Calculated properties

When Ni2GaS3 (No. 9) is calculated with r²SCAN+U and PBEsol+U, the longitudinal piezoelectric e constant maximised over direction is 0.45 C m⁻², the largest longitudinal piezoelectric charge coefficient is 8.2 pC/N, the largest shear piezoelectric modulus d is 13.4 pC/N, the abs(dh) is 2.1 pC/N, the highest longitudinal piezoelectric coefficient g is 64.4 mV m/N and the max. thickness-mode k² is 1.4 %.

When holes in Sn3GeO5 (P21) is calculated with r²SCAN with spin–orbit coupling, the thermopower S with 1e+18 carriers/cm³ at 900 K is 642 μV K⁻¹, the thermopower S with 1e+19 carriers/cm³ at 900 K is 444 μV K⁻¹, the thermopower S with 1e+20 carriers/cm³ at 900 K is 254 μV K⁻¹ and the thermopower S with 1e+21 carriers/cm³ at 900 K is 101 μV K⁻¹.

When rubidium hypophosphite (No. 62) is calculated with r²SCAN, the specific heat at constant volume at 298 K is 0.584 kJ/(kg K).

We ran r²SCAN on TaO(AsO4) (No. 62) (remark: has imaginary modes; without LO-TO splitting) and found that its maximum zone-center phonon frequency (no LO-TO splitting) is 1080 cm^-1.